Computed values

Cu<sub>2</sub>ZrSeS<sub>2</sub> (space group C2/m, no. 12), electron transport by HSE06+SOC => (S²σ/τ)_max at room temperature 5.9 ×10¹⁰ W/(m K² s), (S²σ/τ)_max at T = 600 K 15 ×10¹⁰ W/(m K² s), (S²σ/τ)_max at T = 900 K 22 ×10¹⁰ W/(m K² s)
MgScVS4 (space group Imma) by r2SCAN and PBEsol+U => ε(0) 14.5